| compound | symmetry | case | functional | volume per atom [Å³ per atom] |
|---|---|---|---|---|
| Hf$_3$SnO$_8$ | P$\bar{1}$, triclinic | - | r²SCAN | 11.6 |
| SrAg$_{26}$F$_{27}$ | Fm$\bar{3}$m, cubic | - | r²SCAN | 15.1 |
| L10 TiGa | - | - | r²SCAN+rVV10 | 15.3 |
| Ti$_3$AlN | P4/mbm, tetragonal | without spin polarization | r²SCAN | 13.9 |
| V$_{64}$NiAl$_{31}$C$_{32}$ | P$\bar{6}$m2, hexagonal | - | r²SCAN | 11.8 |
| Ca$_2$MgTeO$_6$ | C2/m, monoclinic | - | r²SCAN | 11.7 |
| TmCuMo$_2$O$_8$ | P2/c, monoclinic | - | HSE | 12.1 |
| Zn$_3$Al$_2$Te$_6$ | C2, monoclinic | - | HSE | 30.3 |